## clean (111) surface of rhodium, surface Rh atom (bonded to 9 Rh, and to W of the adsorbate; 0.2 Å above the adsorbate-free surface's top heavy atom) beside the adsorbed product of the step WF5* → WF4* + F* (earlier: WF6 dissociates at its bond to F), coverage = 1.01/nm2
r2SCAN ΔSCF on r2SCAN+rVV10 geometries results
remark: its lab check passed, but had no case like this; the product may have lower forms
core-level Rh 3d5/2 binding energy (from the Fermi level, calibrated to one measured line): 307.92 eV
core-level Rh 3d5/2 binding-energy shift (relative to the substrate's own line): 0.70 eV
initial-state part of the Rh 3d5/2 shift (relative to the substrate's own line): 0.21 eV
final-state (screening) part of the Rh 3d5/2 shift (relative to the substrate's own line): 0.49 eV